Sr3Pt8Zn (space group Cm); HSE06; density of states within about 0.4 eV of the Fermi energy 0.344 states/eV per atom
triclinic Pb₄SeTe₃ (space group P1̄, no. 2); LDA (remark: doubtful); hole conductivity effective mass (directional harmonic mean) 0.077 m0